First-principles data

1. MnNi4Sc in F-43m: r²SCAN volume 13 Å3/atom
2. As3S4SbTe2 in Cm, constrained to the SbGa3S4Te2 lattice: PBEsol reciprocal of the direction-averaged inverse hole effective mass 0.611 m_e
3. antimony selenobromide in P3m1, P3m1 ordering, 25% unlike pairs: r2SCAN+D3(BJ) N(E) within ~0.4 eV of EF 0.369 states/eV per atom, energy relative to the ordered P63mc structure 165.4 meV atom⁻¹
4. Pb2STe4Zn3 in R3m: MS2 calculated band gap 0.3 eV
5. AuSe2Br6 in P-1: r2SCAN+D3(BJ) calculated band gap 0.0 eV
6. CrGeO4 in P-421m, on the lattice of MoGeO4: TPSS N(E) within ~0.4 eV of EF 0.217 states/eV per atom, electron spin polarization in an energy window around EF 98.22 %, maximum spin magnetic moment on a single atom 2.140 Bohr magnetons
7. In3Pu in P4/mmm: PBEsol (remark: not the ground state) lattice parameter along the a axis 4.574 angstrom, unit-cell parameter c 4.588 angstrom, volumetric mass density 10.18 g/cm^3, average nearest-neighbor distance ⟨dNN⟩ 3.234 angstrom [expt.: In3Pu (partially ordered AuCu3 type, Pm-3m): density 9.9 g/cm³ (X-ray)]
8. C3H6N8 in P-1, at p = 0.5 GPa: LDA reciprocal of the direction-averaged inverse hole effective mass 2.671 m_e